r²SCAN+rVV10 predicts that a vacuum-separated ZrO2 (101) slab containing 5 cation planes and constructed from the tetragonal structure (space group P42/nmc) (indexed on a 3.6 × 3.6 × 5.2 Å cell, at +1.5% biaxial strain, bare) (remark: the same calculation in HSE06 missed its lab check; it may have no barrier to the lower form; only metastable; the k-mesh can miss a band edge) has an ionisation energy (from the bulk band edge, mean of both faces) of 7.47 eV.